[PBEsol] ordered InP₀.₂₅As₀.₅Sb₀.₂₅ (space group No. 65), neutral P on the In site (next to 2 As, 2 P and 2 Sb), supercell of 32 atoms: mean outward relaxation of the nearest neighbours around the defect = -0.122 Å, largest displacement of a host atom = 0.289 Å
[r²SCAN+D3(BJ)] Mg1 O4 Sn3 (space group No. 25), neutral Sn vacancy (site 1 of 2), supercell of 32 atoms: mean outward relaxation of the nearest neighbours around the defect = 0.136 Å, largest displacement of a host atom = 0.254 Å
[PBEsol] ordered In₀.₅Al₀.₅N (space group No. 156), neutral In vacancy, supercell of 36 atoms: mean outward relaxation of the nearest neighbours around the defect = 0.050 Å, largest displacement of a host atom = 0.183 Å
[PBEsol] ordered Ga₀.₅Al₀.₅As (space group No. 8), neutral As vacancy (site 2 of 4), biaxial ε_∥ = -0.8% in (100) ({0001} in hexagonal indices), 32 atoms/cell: mean outward relaxation of the nearest neighbours around the defect = -0.190 Å, largest displacement of a host atom = 0.466 Å
[r2SCAN] Al1 C1 Hf1 Ta1 (space group No. 164), neutral C vacancy (next to 6 Ta), supercell of 32 atoms: mean outward relaxation of the nearest neighbours around the defect = -0.007 Å, largest displacement of a host atom = 0.027 Å
[PBEsol] Bi1 Cl1 Se1 (space group No. 62), neutral Cl vacancy, supercell of 24 atoms: mean outward relaxation of the nearest neighbours around the defect = -0.146 Å, largest displacement of a host atom = 0.324 Å
[PBE] Ag1 Al3 (space group No. 221), neutral Ag vacancy, supercell of 32 atoms: mean outward relaxation of the nearest neighbours around the defect = -0.049 Å, largest displacement of a host atom = 0.049 Å
[PBEsol] Li4Co3OF8 (space group Cm), neutral Co vacancy (site 1 of 3), 48-atom cell: mean outward relaxation of the nearest neighbours around the defect = 0.144 Å, largest displacement of a host atom = 0.276 Å